bare amorphous InGaZnO4, surface Ga atom (bonded to 4 O, and to N of the adsorbate; 1.9 Å below the adsorbate-free surface's top heavy atom) beside intact adsorbed SiH(NMe2)3, coverage 0.86 per nm²; HSE06 ΔSCF on r2SCAN+rVV10 geometries (remark: its lab check passed, but had no case like this; one small patch, and a learned potential made the glass; its calibration, in a metal, may not carry over; at best metastable, as a reacted form is lower; a bond of the surface opens); Ga 2p3/2 BE (vs. E_vac of the adsorbate-free surface, one-point calibration to experiment): 1123.07 eV